Within r2SCAN+rVV10, ThBaTe4 [#2] is found to have a volumetric mass density of 7.27 g/cm^3, an E_coh of 4.58 eV atom⁻¹ and a Fermi-level density of states of 0.045 per eV per atom.